Simulation summary

r2SCAN+rVV10 gives AgInGeSe4 [I-4] a magnetization M of 0.0 μB per atom. rev-vdW-DF2 predicts that Br1 Ge2 I1 Si2 [P3m1, No. 156] has a magnetization M of 0.0 μB per atom. PBEsol predicts that Zn(OH)Cl [Pna2<sub>1</sub>, orthorhombic] has a magnetization M of 0.0 μB per atom. r2SCAN+rVV10 predicts that GaSi<sub>2</sub>AsTe<sub>6</sub> [R3, rhombohedral] has a magnetization M of 0.0 μB per atom. r2SCAN+U predicts that Na<sub>3</sub>Li<sub>3</sub>Fe<sub>3</sub>(PO<sub>4</sub>)<sub>4</sub> [I2<sub>1</sub>3, cubic] (remark: the magnetic order is undecided) has a magnetization M of 0.0 μB per atom. r2SCAN gives LaCu<sub>2</sub>Ga<sub>8</sub> [I4/mmm, tetragonal] a magnetization M of 0.0 μB per atom. r2SCAN+rVV10 predicts that InGeAsS [P63mc] has a magnetization M of 0.0 μB per atom. r2SCAN+U predicts that Ca<sub>2</sub>FeNbO<sub>6</sub> [R3, rhombohedral] has a magnetization M of 0.0 μB per atom.